DFT results

(100) NbW₃C₄ surface in #44, 5.9 Å slab by GGA-PBE -> mean nearest-neighbour (NN) spacing 2.093 angstrom, film thickness measured between the outermost atomic centers 4.476 angstrom, minimum atomic pair distance r_min 2.015 angstrom
Hf2ZrTa3N6 in P-62m, (10-10) surface, 4.6 Å film by GGA-PBE -> mean nearest-neighbour (NN) spacing 2.044 angstrom, film thickness measured between the outermost atomic centers 2.977 angstrom, minimum atomic pair distance r_min 1.980 angstrom
(0001) Pb₃Sn surface in #194, 5.6 Å slab by GGA-PBEsol -> mean nearest-neighbour (NN) spacing 3.182 angstrom, film thickness measured between the outermost atomic centers 2.630 angstrom, minimum atomic pair distance r_min 3.182 angstrom
1T-TaS₂ in #164, 2D form, N = 4 layers by PBE+D3(BJ) -> mean nearest-neighbour (NN) spacing 2.468 angstrom, thickness excluding van der Waals radii 20.47 angstrom, average layer spacing d_avg 5.791 angstrom